compound & symmetry & case & observed & theory & result \\
\hline
tetragonal LiNi$_4$As$_2$ & No. 136 & - & - & r2SCAN & ρ 7.13 g/cm3; signed distance to the hull of all other phases (positive above) 9 meV/atom; E$_{coh}$ per atom 4.07 eV/atom; N(E$_F$) 0.61 per eV per atom \\
tetragonal ScTa$_4$C$_4$ & No. 87 & - & - & r2SCAN & ρ 12.03 g/cm3; signed distance to the hull of all other phases (positive above) 1 meV/atom; E$_{coh}$ per atom 8.12 eV/atom; N(E$_F$) 0.18 per eV per atom \\
rhombohedral PbZr$_4$S$_8$ & No. 166 & - & - & r2SCAN+rVV10 & ρ 4.30 g/cm3; signed distance to the hull of all other phases (positive above) 39 meV/atom; E$_{coh}$ per atom 5.60 eV/atom; N(E$_F$) 0.40 per eV per atom \\
KCu3S2 & C2/m & - & density = 4.46 g/cm³ (CsAg3S2 type, X-ray density, X-ray diffraction) & r2SCAN+rVV10 & ρ 4.68 g/cm3; signed distance to the hull of all other phases (positive above) 12 meV/atom; E$_{coh}$ per atom 3.82 eV/atom \\
cubic HfOsAs & No. 216 & - & - & r2SCAN & ρ 12.96 g/cm3; signed distance to the hull of all other phases (positive above) 400 meV/atom; E$_{coh}$ per atom 6.15 eV/atom; N(E$_F$) 0.95 per eV per atom \\
rhombohedral Sc$_4$As$_3$S & No. 166 & - & - & r2SCAN+rVV10 & ρ 4.61 g/cm3; signed distance to the hull of all other phases (positive above) 12 meV/atom; E$_{coh}$ per atom 5.40 eV/atom; N(E$_F$) 0.24 per eV per atom \\
Y2PtSe & R-3m & - & - & optB86b-vdW & ρ 7.77 g/cm3; signed distance to the hull of all other phases (positive above) 55 meV/atom; N(E$_F$) 0.71 per eV per atom \\
ThCr2Si2-type SrPd$_2$Sb$_2$ & - & - & - & r2SCAN+rVV10 & ρ 7.71 g/cm3; signed distance to the hull of all other phases (positive above) 15 meV/atom; E$_{coh}$ per atom 4.10 eV/atom; N(E$_F$) 0.35 per eV per atom \\
orthorhombic SrCu$_5$Ga$_7$ & No. 44 & - & - & r2SCAN & ρ 7.47 g/cm3; signed distance to the hull of all other phases (positive above) 60 meV/atom; E$_{coh}$ per atom 3.36 eV/atom; N(E$_F$) 0.27 per eV per atom \\
orthorhombic Y$_2$Pd$_4$Zn$_3$ & No. 64 & - & - & r2SCAN & ρ 8.41 g/cm3; signed distance to the hull of all other phases (positive above) 10 meV/atom; E$_{coh}$ per atom 3.99 eV/atom; N(E$_F$) 0.38 per eV per atom \\
cubic La$_4$IrAg & No. 216 & - & - & r2SCAN & ρ 7.98 g/cm3; signed distance to the hull of all other phases (positive above) 13 meV/atom; E$_{coh}$ per atom 4.73 eV/atom; N(E$_F$) 1.02 per eV per atom \\
tetragonal Y$_8$NbV$_7$O$_{32}$ & No. 82 & - & - & B3LYP & ρ 4.75 g/cm3; signed distance to the hull of all other phases (positive above) 53 meV/atom \\
tetragonal V$_2$B & No. 87 & NSP calculation & - & r2SCAN & ρ 5.99 g/cm3; E$_{coh}$ per atom 5.79 eV/atom; N(E$_F$) 0.605 per eV per atom \\
tetragonal MgCdSi$_2$P$_4$ & No. 121 & - & - & r2SCAN & ρ 3.14 g/cm3; signed distance to the hull of all other phases (positive above) 95 meV/atom; E$_{coh}$ per atom 3.53 eV/atom \\
tetragonal CaPtAl$_6$ & No. 123 & - & - & r2SCAN & ρ 4.26 g/cm3; signed distance to the hull of all other phases (positive above) 25 meV/atom; E$_{coh}$ per atom 4.19 eV/atom; N(E$_F$) 0.31 per eV per atom \\
orthorhombic Sc$_3$InS & No. 62 & - & - & r2SCAN & ρ 4.40 g/cm3; signed distance to the hull of all other phases (positive above) 7 meV/atom; E$_{coh}$ per atom 4.62 eV/atom; N(E$_F$) 0.62 per eV per atom \\
monoclinic CdSnSbAs & No. 9 & - & - & r2SCAN+rVV10 & ρ 5.72 g/cm3; signed distance to the hull of all other phases (positive above) 9 meV/atom; E$_{coh}$ per atom 2.77 eV/atom; N(E$_F$) 0.00 per eV per atom \\
monoclinic Ga$_2$Si$_2$O$_7$ & No. 15 & - & - & r2SCAN & ρ 4.21 g/cm3; signed distance to the hull of all other phases (positive above) 27 meV/atom; E$_{coh}$ per atom 5.74 eV/atom \\
LiSi3P3 & Pmc21 & - & - & r2SCAN & ρ 2.24 g/cm3; signed distance to the hull of all other phases (positive above) 51 meV/atom; E$_{coh}$ per atom 3.95 eV/atom \\
orthorhombic SrNiAl$_4$ & No. 51 & - & - & r2SCAN & ρ 3.69 g/cm3; signed distance to the hull of all other phases (positive above) 15 meV/atom; E$_{coh}$ per atom 3.89 eV/atom; N(E$_F$) 0.27 per eV per atom \\
cubic CaZr$_3$N$_4$ & No. 221 & - & - & r2SCAN & ρ 6.19 g/cm3; signed distance to the hull of all other phases (positive above) 63 meV/atom; E$_{coh}$ per atom 6.59 eV/atom; N(E$_F$) 0.20 per eV per atom \\
tetragonal Nb$_4$VZnSb$_2$ & No. 140 & - & - & r2SCAN & ρ 8.60 g/cm3; signed distance to the hull of all other phases (positive above) 31 meV/atom; E$_{coh}$ per atom 4.91 eV/atom; N(E$_F$) 0.51 per eV per atom \\
monoclinic Ti$_8$ON$_3$ & No. 12 & - & - & r2SCAN & ρ 4.97 g/cm3; signed distance to the hull of all other phases (positive above) 20 meV/atom; E$_{coh}$ per atom 6.13 eV/atom; N(E$_F$) 0.86 per eV per atom \\
NaAg2CuTe2 & C2/m & - & - & r2SCAN & ρ 6.32 g/cm3; signed distance to the hull of all other phases (positive above) 43 meV/atom; E$_{coh}$ per atom 2.87 eV/atom \\
AgCuAl2O4 & P-6m2 & - & - & r2SCAN & ρ 5.74 g/cm3; signed distance to the hull of all other phases (positive above) 27 meV/atom; E$_{coh}$ per atom 5.40 eV/atom \\
cubic Sc$_3$Ni$_6$Ge$_2$ & No. 229 & - & - & r2SCAN+rVV10 & ρ 6.89 g/cm3; signed distance to the hull of all other phases (positive above) 20 meV/atom; E$_{coh}$ per atom 5.17 eV/atom; N(E$_F$) 0.54 per eV per atom \\
TlLaTiO4 & P4/nmm & - & - & r2SCAN+rVV10 & ρ 7.26 g/cm3; signed distance to the hull of all other phases (positive above) 27 meV/atom; E$_{coh}$ per atom 6.28 eV/atom \\
rhombohedral Mg$_3$Ga$_2$S$_6$ & No. 166 & - & - & r2SCAN & ρ 3.06 g/cm3; signed distance to the hull of all other phases (positive above) 6 meV/atom; E$_{coh}$ per atom 3.89 eV/atom \\
Sm2CoGa3 & Pmm2 & - & - & r2SCAN+rVV10 & ρ 7.73 g/cm3; signed distance to the hull of all other phases (positive above) 81 meV/atom; N(E$_F$) 0.53 per eV per atom \\
tetragonal CrTiSbO$_6$ & No. 102 & - & - & r2SCAN+U & ρ 5.47 g/cm3; signed distance to the hull of all other phases (positive above) 2 meV/atom \\
1T-TiSe$_2$ & No. 164 & - & density = 5.26 g/cm³ (hexagonal) & vdW-DF-cx & ρ 5.45 g/cm3; signed distance to the hull of all other phases (positive above) -29 meV/atom; N(E$_F$) 0.33 per eV per atom \\
tetragonal CuCd$_4$Se$_5$ & No. 119 & - & - & r2SCAN+rVV10 & ρ 5.68 g/cm3; signed distance to the hull of all other phases (positive above) 44 meV/atom; E$_{coh}$ per atom 2.87 eV/atom; N(E$_F$) 0.28 per eV per atom \\